Calculated properties

Calculations on the reaction SiH3* → SiH2* + H* (decomposition of an adsorbed fragment; the group's H moves to a surface Ga atom that is two bonds from its site, and its Si atom bonds to a surface Sb atom that is bonded to its site) at two bonded surface atoms (Ga-SiH3 and Sb-H) on otherwise clean GaSb(110) (1.58 nm² cell) with r2SCAN+rVV10 yield a length of the newly formed H-Ga bond in the product of 1.56 Å and a length of the newly formed Si-Sb bond in the product of 2.62 Å.